Calculated properties

| Compound | Method | Remark | Result |
|---|---|---|---|
| cubic PbTiO3(110)/orthorhombic Sr2Nb2O7(010) | r2SCAN+rVV10 | - | W_sep 1.06 J/m^2; shortest interatomic distance across the interface 2.42 angstrom; interface dipole (ID) 0.282 eV |
| face-centered cubic Al(111)/hexagonal MoC(10-10) | r2SCAN+rVV10 | - | W_sep 3.79 J/m^2; shortest interatomic distance across the interface 1.99 angstrom; work function difference (Al minus MoC) -1.31 eV |
| monoclinic CuAl(001)/orthorhombic CuSe2(010) | r2SCAN+rVV10 | - | W_sep 1.60 J/m^2; shortest interatomic distance across the interface 2.38 angstrom; work function difference (CuAl minus CuSe2) -1.14 eV |
| M'-type GdTaO4(11-1) with a cubic Xe(110) overlayer, lattice match 3 | r2SCAN+rVV10 with HSE06 band edges | 4f levels left out | ΔEv (Xe relative to GdTaO4) 0.0694 eV; ΔEc (Xe relative to GdTaO4) 1.44 eV |
| P63/mmc BN(0001) on R-3m CaCN2(01-12) | r2SCAN+rVV10 with HSE06 band edges | - | ΔEv (BN relative to CaCN2) -1.25 eV; ΔEc (BN relative to CaCN2) -0.590 eV |
| orthorhombic Y3TaO7(110)/cubic Si(111) | r2SCAN+rVV10 | - | W_sep 2.37 J/m^2; shortest interatomic distance across the interface 1.70 angstrom; interface dipole (ID) -2.15 eV |
| cubic YB6(110)/trigonal Zr5Te6(10-11) | r2SCAN+rVV10 | - | W_sep 1.39 J/m^2; shortest interatomic distance across the interface 2.30 angstrom; work function difference (YB6 minus Zr5Te6) 1.48 eV |
| cubic Laves phase LuIr2(111)/tetragonal MgF2(101) interface | r2SCAN+rVV10 with HSE06 band edges | this method failed a lab check: a barrier's change between two metals on one substrate | Ec − EF at the interface 3.14 eV; EF − Ev at the interface 6.49 eV |
| hexagonal BN(0001)/cubic Si(110), lattice match 3 | r2SCAN+rVV10 | - | W_sep 0.257 J/m^2; shortest interatomic distance across the interface 3.36 angstrom; interface dipole (ID) -0.458 eV |
| tetragonal LaOF(100)/tetragonal AlInAs2(100) [zincblende (110)] | r2SCAN+rVV10 | - | W_sep 1.85 J/m^2; shortest interatomic distance across the interface 1.77 angstrom; interface dipole (ID) -2.66 eV |
| GaW on top of HfSiO4 | r2SCAN meta-GGA | a learned potential made the glass; this method failed a lab check: effective work function on HfO₂ | effective work function (EWF) 4.25 eV |
| Pd3Hf on top of HfO2 | r2SCAN meta-GGA | a learned potential made the glass; this method failed a lab check: effective work function on HfO₂ | effective work function (EWF) 4.14 eV |
| C2/c BiO2(11-1) on Fm-3m RbH(110) | r2SCAN+rVV10 | - | W_sep 0.995 J/m^2; shortest interatomic distance across the interface 1.86 angstrom; interface dipole (ID) 1.62 eV |
| orthorhombic AlInN2(010) [wurtzite (10-10)]/HfO2(010) [Pbca] | r2SCAN+rVV10 | - | W_sep 1.91 J/m^2; shortest interatomic distance across the interface 2.10 angstrom |
| cubic GaAs(110) with a cubic BeS(110) overlayer | r2SCAN+rVV10 with HSE06 band edges | - | ΔEv (BeS relative to GaAs) -2.03 eV; ΔEc (BeS relative to GaAs) 0.741 eV |
| R-3c AlF3(01-12) on P42/mnm MgF2(100) | r2SCAN+rVV10 | - | W_sep 1.26 J/m^2; shortest interatomic distance across the interface 1.78 angstrom; interface dipole (ID) 1.96 eV |